First-principles data

Q: What does r²SCAN+rVV10 give for lithium gallium aluminum telluride (LiGa4AlTe8) in P-42m, #111?
A: The formation energy from the elements is -0.49 eV per atom.

Task: estimate the DFT (r2SCAN) result for Sc2AuGa intermetallic in P4/mmm, #123.
Answer: real part ε1 of the complex permittivity for 633 nm light 2.5 and dielectric loss factor ε″ at 633 nm wavelength 14

Q: What does r²SCAN+rVV10 shifted to the HSE06 gap give for Ho2 Rb3 Sb1 Te6 in C2/m, #12?
A: The refractive index in the long-wavelength limit is 2.75, the ion-clamped dielectric constant is 7.59, the n at 589 nm is 3.26, the optical anisotropy Δn in the long-wavelength limit is 0.265, the refractive-index anisotropy at 589 nm is 0.551 and the photon energy at which the direct absorption coefficient reaches 1 μm⁻¹ is 2.60 eV.

Q: What does r²SCAN+rVV10 give for C14H14Cl2N2O4Zn in C2/c, #15?
A: The electric field gradient Vzz at N is -5.04 ×10²¹ V/m², the ηQ(N) is 0.51, the N NQCC (absolute value) is 2.49 MHz, the maximum nitrogen nuclear quadrupole resonance (NQR) frequency is 2.19 MHz, the electric field gradient Vzz at Zn is -1.92 ×10²¹ V/m² and the ηQ(Zn) is 0.37.